{"compound": "m-HfO2", "system": "Pd_Hf, +1 charge state, S = 1/2, symmetry close to C1", "method": "PBEsol on HSE06 geometries", "N↑ − N↓ summed over all Hf atoms [electrons]": -0.03, "N↑ − N↓ summed over all O atoms [electrons]": 0.89, "N↑ − N↓ summed over all Pd atoms [electrons]": 0.14}